First-principles data

β phase of the clean GaAs(001)-c(4×4) surface, reaction Si2H6(g) → SiH3* + SiH3* (dissociative adsorption) at the two atoms of one dimer (bare As and bare As), central dimer of the block, 1.28 nm² surface cell
functional: r²SCAN+rVV10
distance between Si and As at the transition state, the shorter of two bonds the reaction forms: 2.46 angstrom
TS bond distance Si-As, longer of the two bonds formed in the reaction: 2.89 angstrom
d(Si–Si) at the TS (bond cleaved): 2.83 angstrom
lower limit of the transition-state imaginary frequency: 236 cm⁻¹